When AlGa [P4/mmm] (at 8 GPa) is calculated with rVV10, the lowest optical phonon at the zone centre (negative if imaginary) is 156.4 cm⁻¹.
We ran Stillinger-Weber (force field) on CdHg2S3 [C222] and found that its lowest optical phonon at the zone centre (negative if imaginary) is 69.80 cm⁻¹.
When rhombohedral Sn4PbGe5 [R3m] is calculated with MACE-MPA-0 (machine-learned potential), the lowest optical phonon at the zone centre (negative if imaginary) is 20.61 cm⁻¹.
When tetragonal Ti2TaMoAl12 [P4/mmm] is calculated with EAM (force field) (remark: doubtful: it relaxed to a cell whose proportions differ from the given one's by over 8%), the lowest optical phonon at the zone centre (negative if imaginary) is 44.59 cm⁻¹.
When InGaPSb [P3m1] (-2% biaxial strain in the (0001) plane) is calculated with PET-MAD-S 1.6 (machine-learned potential), the lowest optical phonon at the zone centre (negative if imaginary) is 42.42 cm⁻¹.
We ran GGA-PBE on tetragonal ordered Sn0.5Ge0.5Se2 [P-42_1m] and found that its lowest optical phonon at the zone centre (negative if imaginary) is -88.13 cm⁻¹.
We ran GGA-PBEsol on tetragonal Co2HfSi2 [I4/mmm] (+0.8% strain applied along the [001] axis) and found that its lowest optical phonon at the zone centre (negative if imaginary) is 142.9 cm⁻¹.
We ran GGA-PBEsol on monoclinic ordered Ge0.125Si0.875 [Pm] (strained +3% in shear between [010] and [100]) and found that its lowest optical phonon at the zone centre (negative if imaginary) is 78.38 cm⁻¹.
When a 2D slab of InBiPBr (biaxially strained in plane by +2%) is calculated with GGA-PBE, the lowest optical phonon at the zone centre (negative if imaginary) is 50.65 cm⁻¹.
We ran optB88-vdW on trigonal Se [P3_121] ([0001] axis strained by +2%, remaining dimensions unchanged) and found that its lowest optical phonon at the zone centre (negative if imaginary) is 113.2 cm⁻¹.
We ran MACE-MPA-0 (machine-learned potential) on trigonal Ti2HfCN2 [P3m1] and found that its lowest optical phonon at the zone centre (negative if imaginary) is 122.5 cm⁻¹.
We ran SevenNet-0 (machine-learned potential) on Mn2PI [R-3m] (remark: not the ground state; doubtful: it relaxed to a cell whose proportions differ from the given one's by over 8%) and found that its lowest optical phonon at the zone centre (negative if imaginary) is 13.53 cm⁻¹.
When orthorhombic ordered Mg0.5Zn0.5O [Pmc2_1] (+2% strain applied along the [100] axis) is calculated with rigid-ion Morse (force field), the lowest optical phonon at the zone centre (negative if imaginary) is 101.7 cm⁻¹.
When CsLiCrO4 [F-43m] is calculated with GGA-PBE, the lowest optical phonon at the zone centre (negative if imaginary) is -37.44 cm⁻¹, the mean electronic relative permittivity is 2.685, the long-wavelength refractive index (mean over directions) is 1.639 and the birefringence (extraordinary less ordinary index) is 0.000.
When Hg2SSe [P63mc] is calculated with Stillinger-Weber (force field), the lowest optical phonon at the zone centre (negative if imaginary) is 32.80 cm⁻¹.
We ran PET-OMAD-S (machine-learned potential) on orthorhombic Ag3Hg3Sn2 [Pmm2] and found that its lowest optical phonon at the zone centre (negative if imaginary) is 22.01 cm⁻¹.
When monoclinic ordered W0.5Mo0.5O2 [Cm] (under 3 GPa pressure) is calculated with PBE+D3(BJ), the lowest optical phonon at the zone centre (negative if imaginary) is 191.5 cm⁻¹, the mean electronic relative permittivity is 9.710 and the long-wavelength refractive index (mean over directions) is 3.116.
We ran GGA-PBEsol on CdTiPAs [R3m] (+2% biaxial strain in the (0001) plane, other dimensions held) and found that its lowest optical phonon at the zone centre (negative if imaginary) is 52.33 cm⁻¹.
When hexagonal K6MnO4 [P6_3mc] is calculated with PET-OMat-S (machine-learned potential), the lowest optical phonon at the zone centre (negative if imaginary) is 65.09 cm⁻¹.
We ran PBE+D3 on wurtzite ZnO (-1.5% strain applied along the [11-20] axis) and found that its lowest optical phonon at the zone centre (negative if imaginary) is 103.8 cm⁻¹.
When cubic AlAg3 [Pm-3m] is calculated with MACE-MPA-0 (machine-learned potential), the lowest optical phonon at the zone centre (negative if imaginary) is 81.94 cm⁻¹.
When wurtzite HgS (-3.6% strain applied along the [11-20] axis) is calculated with GGA-PBE, the lowest optical phonon at the zone centre (negative if imaginary) is 24.07 cm⁻¹.
When monoclinic ZrGe3Si2N8 [C2] is calculated with PET-MAD-S 1.6 (machine-learned potential), the lowest optical phonon at the zone centre (negative if imaginary) is 125.7 cm⁻¹.
We ran GFN1-xTB (tight binding) on rock-salt TiN (-2.4% strain applied along the [111] axis) and found that its lowest optical phonon at the zone centre (negative if imaginary) is 292.7 cm⁻¹.
When orthorhombic ordered Mg0.75Cd0.25S0.75Se0.25 [Amm2] is calculated with PET-MAD-S 1.6 (machine-learned potential), the lowest optical phonon at the zone centre (negative if imaginary) is 52.37 cm⁻¹.
When cubic Laves phase LuAl2 is calculated with r²SCAN, the lowest optical phonon at the zone centre (negative if imaginary) is 115.9 cm⁻¹.
When CuPt-type In0.5Ga0.5As is calculated with LDA, the lowest optical phonon at the zone centre (negative if imaginary) is 47.42 cm⁻¹.
When rhombohedral LiSbO3 [R-3] is calculated with r²SCAN, the lowest optical phonon at the zone centre (negative if imaginary) is 145.3 cm⁻¹, the mean electronic relative permittivity is 3.349, the long-wavelength refractive index (mean over directions) is 1.830 and the birefringence (extraordinary less ordinary index) is -0.191.
When Mo3Ti [Pm-3n] is calculated with EAM (force field), the lowest optical phonon at the zone centre (negative if imaginary) is 160.6 cm⁻¹.
We ran revPBE+D3(BJ) on rhombohedral ordered CdSe0.5Te0.5 [R3m] ((0001) in-plane biaxial strain of +2%, no out-of-plane cell relaxation) and found that its lowest optical phonon at the zone centre (negative if imaginary) is 28.94 cm⁻¹.
When HfTiN2 [Pmmn] is calculated with vdW-DF-C09, the lowest optical phonon at the zone centre (negative if imaginary) is 149.7 cm⁻¹.
When cubic Li3BaGaTe4 [P-43m] (lattice fixed to that of Li3SrGaTe4) is calculated with PET-OMAD-S (machine-learned potential), the lowest optical phonon at the zone centre (negative if imaginary) is 46.26 cm⁻¹.